Computed values

## hexagonal LiO in P6_3/mmc, no. 194, started as wurtzite
DFT-PBEsol results
density of states within about 0.2 eV of the Fermi level: 1.190 states/eV per atom
energy relative to the P63/mmc structure: 545.1 meV/atom

## beta′-TiCu4, +4.5% biaxial strain in the (001) plane
mBEEF results
density of states within about 0.2 eV of the Fermi level: 0.391 states/eV per atom

## orthorhombic VMnIrRh in Pmmm, no. 47
r2SCAN+rVV10 results
remark: doubtful
density of states within about 0.2 eV of the Fermi level: 0.918 states/eV per atom
mean Fermi velocity: 3.615 10⁵ m/s
spin polarisation near the Fermi level: -32.53 %
largest spin moment on one atom: 3.354 μB
orbital moment of the most magnetic element: 0.027 μB

## tetragonal CaOsPtSi2 in I-4m2, no. 119
DFT-r2SCAN results
density of states within about 0.2 eV of the Fermi level: 0.281 states/eV per atom